Calculated properties

Within optB86b-vdW on r2SCAN geometries, La_Hf in HfC (Fm-3m, cubic) (Δμ_i ≤ 0 and vacancy E_f ≥ 0 as the only bounds on the rich limits, no limits from other compounds) (remark: not checked against measurements) is found to have a defect formation energy of dissolved La, Hf-rich chemical potentials, bulk La reference of 4.25 eV and a defect formation energy of dissolved La, C-rich chemical potentials, bulk La reference of 2.83 eV. Within PBEsol on rescaled r2SCAN geometries, S_i in Ru2Al3 (I4/mmm, tetragonal) (lowest-energy site, S coordinated by 2 Al and 4 Ru, S from H2S with H2 as by-product) (remark: not checked against measurements) is found to have a heat of solution without zero-point correction of 2.12 eV and a dissolution energy with r2SCAN zero-point correction of 2.07 eV. Within PBEsol on r2SCAN geometries, an extra Na atom in amorphous Ti38B25N37 (relaxed from the largest voids, mean over sites) (remark: not checked against measurements; a learned potential made the glass) is found to have a solution energy referenced to bulk Na of 0.51 eV. interstitial Mo in amorphous ZrO2 (+1 charge state, Fermi level at the middle of the gap, averaged over supercells using the most stable site in each) was studied in DD-PBE0 on r2SCAN geometries (remark: not checked against measurements; a learned potential made the glass; charge or spin leaves the guest in some cells), where its E_sol vs. isolated Mo atom equals -3.59 eV. an extra Ni atom in amorphous GeSe (charge -1, Fermi level at mid-gap, mean over cells' lowest sites) was studied in r2SCAN+rVV10 on r2SCAN geometries (remark: not checked against measurements; a learned potential made the glass), where its solution energy referenced to bulk Ni equals -0.09 eV and its E_sol vs. isolated Ni atom equals -4.94 eV. Within DFT (r2SCAN), interstitial Mo in amorphous Al3O3N (+2 charge state, Fermi level at the middle of the gap, averaged over supercells using the most stable site in each) (remark: not checked against measurements; a learned potential made the glass) is found to have a solution energy referenced to bulk Mo of 3.25 eV and an E_sol vs. isolated Mo atom of -2.36 eV. Within optB86b-vdW on r2SCAN geometries, Hf_Ta in TaN (P-62m, hexagonal) (lowest-energy inequivalent site, rich limits bounded by the elemental phases or spontaneous vacancy formation, competing compounds not considered) (remark: not checked against measurements; may not be converged with the cell's size) is found to have a defect formation energy of dissolved Hf, Ta-rich chemical potentials, bulk Hf reference of -1.43 eV and a defect formation energy of dissolved Hf, N-rich chemical potentials, bulk Hf reference of -4.11 eV. interstitial Mn in amorphous Si2N2O (+1 charge state, Fermi level at the middle of the gap, averaged over supercells using the most stable site in each) was studied in DD-PBE0 on r2SCAN geometries (remark: not checked against measurements; a learned potential made the glass; the guest binds to a flaw of the glass in some cells), where its E_sol vs. isolated Mn atom equals -1.48 eV. Within RPBE on r2SCAN geometries, a substitutional K impurity at the Ti site in hexagonal Ti2AlN (No. 194) (remark: not checked against measurements) is found to have a K impurity formation energy, referenced to bulk K and bulk Ti of 5.89 eV. Within PBEsol on r2SCAN geometries, Ga_Nb in NbB2 (P6/mmm, hexagonal) (remark: not checked against measurements) is found to have a Ga impurity formation energy, referenced to bulk Ga and bulk Nb of 4.38 eV. B at a vacancy trap on the Mo sublattice of Mo2C (Pbcn, orthorhombic) (B coordinated by 1 C and 4 Mo, vacancy formation energy included, B from B2H6 releasing H2, removed Mo referenced to elemental Mo) was studied in RPBE on rescaled r2SCAN geometries (remark: not checked against measurements), where its heat of solution without zero-point correction equals 2.46 eV and its dissolution energy with r2SCAN zero-point correction equals 2.13 eV. interstitial Ta in amorphous Si2N2O (q = 0, ensemble mean over amorphous models, lowest-energy site in each) was studied in DFT (r2SCAN) (remark: not checked against measurements; a learned potential made the glass; the guest binds to a flaw of the glass in some cells), where its solution energy referenced to bulk Ta equals 1.90 eV and its E_sol vs. isolated Ta atom equals -6.02 eV. Within PBEsol on r2SCAN geometries, Cr_Au in Au (Fm-3m, cubic) (remark: not checked against measurements) is found to have a solution energy of Cr relative to bulk Cr of 0.25 eV. Re_Zr in ZrSi2 (Cmcm, orthorhombic) (Δμ_i ≤ 0 and vacancy E_f ≥ 0 as the only bounds on the rich limits, no limits from other compounds) was studied in RPBE on r2SCAN geometries (remark: not checked against measurements), where its defect formation energy of dissolved Re, Zr-rich chemical potentials, bulk Re reference equals 2.99 eV and its defect formation energy of dissolved Re, Si-rich chemical potentials, bulk Re reference equals 1.33 eV. interstitial Ni in amorphous Zr2Al2O7 (-1 charge state, Fermi level at the middle of the gap, averaged over supercells using the most stable site in each) was studied in DFT (r2SCAN) (remark: not checked against measurements; a learned potential made the glass; charge or spin leaves the guest in some cells), where its solution energy referenced to bulk Ni equals 3.78 eV and its E_sol vs. isolated Ni atom equals -0.81 eV. interstitial Ni in amorphous HfSiO4 (q = 0, ensemble mean over amorphous models, lowest-energy site in each) was studied in PBEsol on r2SCAN geometries (remark: not checked against measurements; a learned potential made the glass), where its solution energy referenced to bulk Ni equals 1.83 eV and its E_sol vs. isolated Ni atom equals -3.63 eV. One N2 molecule in glassy LaAlO3 (lowest-energy interstitial site of one cell, centre 2.5 Å from the nearest pristine host atom, shortest contact with the host N···O 2.54 Å) was studied in PBE0-D3(BJ) on r2SCAN+rVV10 geometries (remark: not checked against measurements; a learned potential made the glass), where its solution energy E_sol (gas-phase reference, negative = bound) equals 0.63 eV. Within PBEsol on rescaled r2SCAN geometries, Cl_i in VN (P-6m2, hexagonal) (lowest-energy site, Cl kicks out N and occupies its site, Cl coordinated by 6 V and 9 N, host N displaced off-lattice, Cl referenced to HCl with H2 as by-product) (remark: not checked against measurements; the lowest interstitial has a host atom off its site, which may take a high barrier to reach; in the undisturbed crystal it would dissolve less, bind to vacancies much more strongly and perhaps move faster; the small cell strains the interstitial, raising its energy) is found to have a heat of solution without zero-point correction of 9.21 eV and a dissolution energy with r2SCAN zero-point correction of 9.24 eV. Within optB86b-vdW on r2SCAN geometries, Sb_C in WC (P-6m2, hexagonal) (remark: not checked against measurements) is found to have a dissolution energy of Sb with bulk Sb and diamond as reference states of 8.68 eV. Y on Al's site in V2AlC (P63/mmc) was studied in RPBE on r2SCAN geometries (remark: not checked against measurements), where its Y impurity formation energy, referenced to bulk Y and bulk Al equals 2.13 eV. Within PBEsol on r2SCAN geometries, interstitial La in amorphous Ti47N33O20 (geometry-optimized from the largest cavities, site average) (remark: not checked against measurements; a learned potential made the glass; the glass settled further at some sites) is found to have a solution energy referenced to bulk La of -1.44 eV. Within RPBE on r2SCAN geometries, Hf_Al in ScAl (Pm-3m, cubic) (Δμ_i ≤ 0 and vacancy E_f ≥ 0 as the only bounds on the rich limits, no limits from other compounds) (remark: not checked against measurements) is found to have a defect formation energy of dissolved Hf, Sc-rich chemical potentials, bulk Hf reference of -0.11 eV and a defect formation energy of dissolved Hf, Al-rich chemical potentials, bulk Hf reference of 0.76 eV. Within PBEsol on r2SCAN geometries, Cr_Pt in PtAl2 (Fm-3m, cubic) (Δμ_i ≤ 0 and vacancy E_f ≥ 0 as the only bounds on the rich limits, no limits from other compounds) (remark: not checked against measurements) is found to have a defect formation energy of dissolved Cr, Pt-rich chemical potentials, bulk Cr reference of 4.33 eV and a defect formation energy of dissolved Cr, Al-rich chemical potentials, bulk Cr reference of 1.74 eV. Within r2SCAN+rVV10 on rescaled r2SCAN geometries, interstitial S in MoSi2 (I4/mmm) (most stable site, S next to 3 Si and 3 Mo, host Si displaced off the lattice sites, S taken from S2 gas) (remark: not checked against measurements) is found to have a heat of solution without zero-point correction of 5.73 eV and a dissolution energy with r2SCAN zero-point correction of 5.79 eV. Vanadium on the Mo site in MoC (P-6m2, hexagonal) was studied in DFT (r2SCAN) (remark: not checked against measurements), where its V impurity formation energy, referenced to bulk V and bulk Mo equals 0.04 eV. Sc_Rh in RhSi (Pnma, orthorhombic) (Δμ_i ≤ 0 and vacancy E_f ≥ 0 as the only bounds on the rich limits, no limits from other compounds) was studied in PBEsol on r2SCAN geometries (remark: not checked against measurements), where its defect formation energy of dissolved Sc, Rh-rich chemical potentials, bulk Sc reference equals 1.25 eV and its defect formation energy of dissolved Sc, Si-rich chemical potentials, bulk Sc reference equals -0.52 eV. Au_Al in RhAl (Pm-3m, cubic) (Δμ_i ≤ 0 and vacancy E_f ≥ 0 as the only bounds on the rich limits, no limits from other compounds) was studied in DFT (r2SCAN) (remark: not checked against measurements), where its defect formation energy of dissolved Au, Rh-rich chemical potentials, bulk Au reference equals 0.46 eV and its defect formation energy of dissolved Au, Al-rich chemical potentials, bulk Au reference equals 2.24 eV. interstitial Bi in amorphous Zr41Si11N48 (geometry-optimized from the largest cavities, site average) was studied in PBEsol on r2SCAN geometries (remark: not checked against measurements; a learned potential made the glass), where its solution energy referenced to bulk Bi equals 1.11 eV. Within PBEsol on r2SCAN geometries, Hf_Os in Os (P6_3/mmc, hexagonal) (remark: not checked against measurements) is found to have a solution energy of Hf relative to bulk Hf of -0.28 eV. Within DFT (r2SCAN), interstitial He in RuSi (Pm-3m) (most stable site, He next to 1 Si and 1 Ru, He taken from He gas) (remark: not checked against measurements) is found to have a heat of solution without zero-point correction of 6.10 eV and a ZPE-corrected solution energy of 6.23 eV. Co on Si's site in Ni3Si (Pm-3m) was studied in PBEsol on r2SCAN geometries (remark: not checked against measurements), where its Co impurity formation energy, referenced to bulk Co and bulk Si equals 2.77 eV. Within DFT (r2SCAN), In_Ti in TiSi2 (Cmcm, orthorhombic) (Δμ_i ≤ 0 and vacancy E_f ≥ 0 as the only bounds on the rich limits, no limits from other compounds) (remark: not checked against measurements) is found to have a defect formation energy of dissolved In, Ti-rich chemical potentials, bulk In reference of 5.67 eV and a defect formation energy of dissolved In, Si-rich chemical potentials, bulk In reference of 4.26 eV.